Calculations on the (001) surface of MgRuO4 (P2/c) (7.6 Å film) with HSE06 (remark: doubtful) yield an electron affinity χ of 5.98 eV.

Calculations on the Bi1 Ca1 Cu1 (10-10) surface (No. 186) (thickness t = 4.0 Å) with HSE12+SOC (remark: doubtful: this k-mesh is coarse for a metal) yield an electron affinity χ of 2.99 eV.

Calculations on the P1 Pd1 Sc1 (010) surface (No. 62) (thickness t = 7.6 Å) with vdW-DF-C09 yield an electron affinity χ of 3.77 eV.

Calculations on the Ag1 Se2 Y1 (11-20) surface (No. 164) (thickness t = 12.1 Å) with HISS yield an electron affinity χ of 3.45 eV.